Computed values

We ran hybrid DFT (HSE06) on CaMn2P2 in P-3m1, trigonal (-0.75% [0001] uniaxial strain) (remark: doubtful) and found that its strain energy is 0.307 meV atom⁻¹ and its uniaxial stress σ (positive in tension) is -0.713 GPa.
We ran hybrid DFT (HSE06) on ordered LiBeAs0.25P0.75 in Imm2, orthorhombic and found that its volume per atom is 14.3 Å^3/atom.